According to DFT (r2SCAN), orthorhombic BiSc3Sb2 (space group No. 63) has a ΔEf of -1.03 eV per atom.
According to DFT (r2SCAN), Sr4Mg8In3Ga3Al2N16 (space group Pm) has a ΔEf of -0.83 eV per atom.
At the DFT-PBEsol level, tetragonal WZr2ZnO8 (space group No. 121) shows a ΔEf of -2.62 eV per atom.
At the r2SCAN+rVV10 level, cubic AuCsSiTe3 (space group No. 198) shows a ΔEf of -0.39 eV per atom.
According to r2SCAN+rVV10, tetragonal ordered In0.5Ga0.375Al0.125 (space group No. 139) has a ΔEf of 0.13 eV per atom.
According to DFT (r2SCAN), Be2B2O5 (space group Cmc21) has a ΔEf of -2.70 eV per atom.
According to DFT (r2SCAN), trigonal PtB (space group No. 164) has a ΔEf of -0.20 eV per atom.
At the r2SCAN+rVV10 level, monoclinic SnCaTe2 (space group No. 12) shows a ΔEf of -1.07 eV per atom.
At the r2SCAN+rVV10 level, orthorhombic ordered In0.5Ga0.5P (space group No. 31) shows a ΔEf of -0.41 eV per atom.
At the r2SCAN+rVV10 level, monoclinic In7Se2S7 (space group No. 12) shows a ΔEf of -0.68 eV per atom.
At the r2SCAN+D4 level, monoclinic ScGeTe3 (space group No. 11) shows a ΔEf of -0.68 eV per atom.
According to DFT (r2SCAN), SiO2 (space group R-3c) has a ΔEf of -2.98 eV per atom. Experimentally, SiO2 (crII) has a formation enthalpy of -910.7 kJ/mol (298.15 K, crystalline, low-temperature phase).
According to r2SCAN+U+rVV10, Fe6CO2F18 (space group P-3m1) has a ΔEf of -2.48 eV per atom.
At the DFT-PBEsol level, orthorhombic Hf2MgLuN4 (space group No. 74) shows a ΔEf of -1.75 eV per atom.
At the revTPSS level, rhombohedral Ru3Zr2SiTe (space group No. 160) shows a ΔEf of -0.66 eV per atom.
According to DFT (r2SCAN), rhombohedral Zr4C2SF2 (space group No. 160) has a ΔEf of -2.06 eV per atom.
According to hybrid DFT (HSE06), orthorhombic Al2Si2O7 (space group No. 43) has a ΔEf of -2.97 eV per atom. Experiment gives Al2Si2O7 (metakaolinite) a formation enthalpy of -3341 kJ/mol (298 K).
At the DFT (r2SCAN) level, Be2ScSbO6 (space group R-3) shows a ΔEf of -2.65 eV per atom.
According to DFT (r2SCAN), monoclinic Ta2SnO6 (space group No. 13) has a ΔEf of -2.48 eV per atom.
According to r2SCANh, orthorhombic Cs2Hf2Ge3Ta2O16 (space group No. 35) has a ΔEf of -2.71 eV per atom.
According to DFT (r2SCAN), Sc2Cu2Si3 (space group Cmcm) has a ΔEf of -0.63 eV per atom.
According to hybrid DFT (HSE06), tetragonal BiDyO2Cl2 (space group No. 99) has a ΔEf of -2.25 eV per atom.
According to r2SCAN+rVV10, rhombohedral ordered Ge0.8Si0.2Te (space group No. 160) has a ΔEf of 0.01 eV per atom.
According to r2SCAN+rVV10, monoclinic Al2HgSi3As4 (space group No. 5) has a ΔEf of -0.19 eV per atom.
According to DFT (r2SCAN), tetragonal Al4PtSrGe2 (space group No. 123) has a ΔEf of -0.66 eV per atom.
According to r2SCANh, NdNbO4 (space group I41/amd) has a ΔEf of -3.33 eV per atom.
At the r2SCAN+rVV10 level, Pt3Te26 (space group C2/m) shows a ΔEf of -0.03 eV per atom.
At the rev-vdW-DF2 level, rhombohedral ZnSrOTe (space group No. 160) shows a ΔEf of -1.72 eV per atom.
At the DFT (r2SCAN) level, rhombohedral Mg2B2N (space group No. 166) shows a ΔEf of -0.32 eV per atom.
At the r2SCAN+rVV10 level, Na3BiSe3 (space group Pnma) shows a ΔEf of -0.96 eV per atom.
At the r2SCAN+U level, monoclinic Cu5Cs3O4 (space group No. 12) shows a ΔEf of -0.91 eV per atom.
According to r2SCANh, rhombohedral IrInLi2S4 (space group No. 166) has a ΔEf of -0.99 eV per atom.